Computed values

- SnSe2O6 in P2_1/c, #14, -1.2% biaxial strain in the (100) plane: SevenNet-l3i5 (machine-learned potential) (remark: without LO-TO splitting) highest zone-center phonon frequency 827 cm-1
- AgCuZnSiSe4 in I-4, #82: PET-OMat-S (machine-learned potential) (remark: without LO-TO splitting) highest zone-center phonon frequency 380 cm-1
- Heusler HfCo2Sn in Fm-3m: HSE06 (remark: without LO-TO splitting) highest zone-center phonon frequency 203 cm-1
- Ru2CO in R3m: PBEsol (remark: without LO-TO splitting) highest zone-center phonon frequency 567 cm-1
- Be2Zn3Se3Te2 in R3m, #160: r2SCAN (remark: without LO-TO splitting) highest zone-center phonon frequency 525 cm-1
- LaNiP in I4_1md, #109, on the lattice of LaNiAs: HSE06 (remark: without LO-TO splitting) highest zone-center phonon frequency 273 cm-1
- Ir2Mg3 in P-3m1, #164: PBEsol (remark: without LO-TO splitting) highest zone-center phonon frequency 345 cm-1
- Mn2OsSi in F-43m, #216: HISS (remark: not the ground state; without LO-TO splitting) highest zone-center phonon frequency 309 cm-1